{"formula": "hydroxylated (111) surface of bixbyite-type In₂O₃ with a bridging OH coverage of 3.4 nm⁻²", "case": "C atom (in C9H17N2Zr; bonded to 3 H and N; 0.9 Å above the adsorbate-free surface's top heavy atom) of the adsorbed product of the step O-H* + ZrCp(NMe2)3 → O-Zr(C5H5)(NMe2)2* + HNMe2, at a coverage of 0.56/nm²", "xc": "r²SCAN ΔSCF on r²SCAN+rVV10 geometries", "remark": "its lab check passed, but had no case like this; the product may have lower forms", "C 1s BE (vs. E_vac of the adsorbate-free surface, one-point calibration to experiment) [eV]": 290.35}
{"formula": "gas-phase reaction SnCl₂ + CH₃CH₂OH → Sn(CH₃CH₂O)Cl + HCl", "xc": "collision-limit rate theory on PW6B95-D3(BJ)//ωB97X-D3(BJ)", "remark": "the same calculation in ωB97M-V missed its lab check on rates; no saddle was found, and the real rate may be far lower", "base-10 logarithm of an upper limit to the limiting high-pressure rate constant k∞ in cm³ molecule⁻¹ s⁻¹ at 100 °C": -17.6, "base-10 logarithm of an upper limit to the limiting high-pressure rate constant k∞ in cm³ molecule⁻¹ s⁻¹ at 200 °C": -16.1, "base-10 logarithm of an upper limit to the limiting high-pressure rate constant k∞ in cm³ molecule⁻¹ s⁻¹ at 300 °C": -15.1, "base-10 logarithm of an upper limit to the limiting high-pressure rate constant k∞ in cm³ molecule⁻¹ s⁻¹ at 400 °C": -14.4}
{"formula": "reaction H2* → 2 H* on Ru/Si-terminated CsCl-type RuSi(110) precovered with 8.2 Cl per nm²", "case": "A = 0.97 nm²", "xc": "harmonic transition-state theory on rev-vdW-DF2", "remark": "this method missed its lab check on clean surfaces' barriers; the layer has a lower arrangement that the search missed; the surface itself rearranges; the search may have missed a lower arrangement of the layer", "log10(reaction probability per collision from the gas) at 300 °C, site blocking by the layer ignored": -7.0}
{"formula": "α-cristobalite SiO2(101) with 4.9 single silanols per nm²", "case": "band of the wag of CH2 bonded to C and N (2 modes per cell) at the reacting site after the step O-H* + SiMe3(NC4H8) → O-SiMe2(NC4H8)* + CH4, 1.6 nm² cell", "xc": "r²SCAN+rVV10", "remark": "not checked against measurements; the product may have lower forms", "IR intensity per cell with the field normal to the surface [km/mol]": 2.2}
{"formula": "pristine Al(111)", "case": "Zn atom (bonded to 7 Al of the surface) of the adsorbed product of the step ZnEt* → Zn* + Et* (earlier: ZnEt2 dissociates at its bond to Et), at a coverage of 0.91/nm²", "xc": "RPBE ΔSCF on r²SCAN+rVV10 geometries", "remark": "its lab check passed, but had no case like this; its calibration, in a metal, may not carry over; the product may have lower forms", "Zn 2p3/2 binding energy (referenced to the Fermi level, calibrated to one measured line) [eV]": 1021.59}
{"formula": "Si0.5Ge0.5(100)-(2×1), with one Cl on each dimer atom", "case": "one impact of a neutral 25 eV Kr atom, incident along the normal, aimed at a point 0.1 Å from the highest Si atom, on a line that passes 0.64 Å from Cl 1.9 Å above the top and 0.10 Å from Si at the top, slab at 0 K, depths below the host's highest atom, negative above it", "xc": "r²SCAN molecular dynamics", "remark": "one trajectory, not a mean", "kinetic energy carried by the projectile 1.3 fs into the trajectory [eV]": 25.02, "kinetic energy carried by the projectile 9.8 fs into the trajectory [eV]": 24.96, "kinetic energy carried by the projectile 18.5 fs into the trajectory [eV]": 24.08, "kinetic energy carried by the projectile 27.5 fs into the trajectory [eV]": 19.03, "kinetic energy carried by the projectile 33.7 fs into the trajectory [eV]": 12.48, "kinetic energy carried by the projectile 40.4 fs into the trajectory [eV]": 7.69}
{"formula": "gas-phase abstraction Ta((CH3)3CN)(N(CH3)2)3 + CH3 → Ta((CH3)3CN)(CH3NCH2)(N(CH3)2)2 + CH4", "xc": "transition-state theory with Eckart tunneling on PBE0-D3(BJ)//ωB97X-D3(BJ)", "remark": "not checked against measurements", "log10 of the high-pressure-limit rate constant (cm³ molecule⁻¹ s⁻¹) at 100 °C": -15.1, "log10 of the high-pressure-limit rate constant (cm³ molecule⁻¹ s⁻¹) at 200 °C": -14.7, "log10 of the high-pressure-limit rate constant (cm³ molecule⁻¹ s⁻¹) at 300 °C": -14.4, "log10 of the high-pressure-limit rate constant (cm³ molecule⁻¹ s⁻¹) at 400 °C": -14.1}
{"formula": "saddle point for the gas-phase NbI₅ + SiH₂Cl₂ → NbHI₄ + SiHCl₂I ligand-exchange reaction", "case": "along the singlet reaction coordinate", "xc": "ωB97X-D3(BJ)", "breaking niobium–iodine bond distance [Å]": 2.88, "Mayer bond order of the breaking Nb–I bond": 0.68, "breaking silicon–hydrogen bond distance [Å]": 1.65, "Mayer bond order of the breaking Si–H bond": 0.37, "distance between the Nb and H atoms of the bond being made [Å]": 1.80, "Mayer bond order of the developing niobium–hydrogen bond": 0.48}
{"formula": "freestanding graphene", "case": "recoil ejection of C from the surface, 3.91 nm² cell at 0 K, one run after an energy transfer of 21.82 eV knocks the outermost C outward along the normal, initially 3 C–C bonds to the surface", "xc": "r²SCAN molecular dynamics", "C rise (t = 2.92 fs) [Å]": 0.54, "C rise (t = 6.14 fs) [Å]": 1.07, "C rise (t = 9.32 fs) [Å]": 1.51, "C rise (t = 14.07 fs) [Å]": 2.04, "C rise (t = 20.46 fs) [Å]": 2.57, "C rise (t = 27.24 fs) [Å]": 3.01}
{"formula": "gas-phase oxidative addition Pt(acac)2 + N2H4 → Pt(acac)2(NH2)2", "case": "acac: acetylacetonate", "xc": "transition-state theory with Eckart tunneling on PBE0-D3(BJ)//ωB97X-D3(BJ)", "remark": "the same calculation in ωB97M-V missed its lab check on rates; spin-contaminated; may be far slower at low pressure", "log10 of the high-pressure-limit rate constant (cm³ molecule⁻¹ s⁻¹) at 100 °C": -46.4, "log10 of the high-pressure-limit rate constant (cm³ molecule⁻¹ s⁻¹) at 200 °C": -39.4, "log10 of the high-pressure-limit rate constant (cm³ molecule⁻¹ s⁻¹) at 300 °C": -34.9, "log10 of the high-pressure-limit rate constant (cm³ molecule⁻¹ s⁻¹) at 400 °C": -31.6}
{"formula": "amorphous HfO2 on monolayer WSe2", "case": "Hf atom (bonded to 7 O at 1.78 to 2.57 Å; 1.8 Å from the defect's centre; 2.4 Å into the amorphous HfO2 from the interface) at an O dangling bond (backed by one Hf) (charge -1; 1.0 Å into the amorphous HfO2 from the interface) in a stack", "xc": "PBEsol ΔSCF on HSE06+D3(BJ) geometries", "remark": "atoms' shifts narrowly missed their lab check; one small model of the interface; the frozen core made Hf's shifts 21% too large in test molecules", "Hf 4f CLS vs. the same atom with the defect absent [eV]": -1.18, "Hf 4f core-level shift in the initial-state approximation, with respect to the same atom in the absence of the defect [eV]": -1.22, "final-state relaxation contribution to the Hf 4f BE shift vs. the same atom with no defect [eV]": 0.04}
{"formula": "amorphous In-Zn oxide (In:Zn = 5:1)", "case": "O atom (bonded to 1 In and 3 Zn; 2.87 Å from the defect) at an O vacancy holding two H (charge 0; as two H on metals; the missing O was bonded to 2 In and 1 Zn; nearest metals Zn at 1.9 Å, In at 2.2 Å, In at 2.4 Å, Zn at 3.2 Å and In at 3.4 Å)", "xc": "r²SCAN", "remark": "such values missed their lab check; a learned potential made the glass; the structure isn't a minimum in HSE06; the sign means little, as η is near 1", "¹⁷O quadrupole coupling C_Q (eQV_zz/h) [MHz]": 2.48, "quadrupolar asymmetry parameter ηQ": 0.97}